Computed values

LAK on r2SCAN geometries run on melt-quenched amorphous InGaZnO4 (quench rate 3 K/ps), Zn atom (bonded to 4 O at 1.91 to 1.98 Å), no defects, quench #3 (remark: such values missed their lab check; a learned potential made the glass) finished: C_Q(⁶⁷Zn) = -17.4 MHz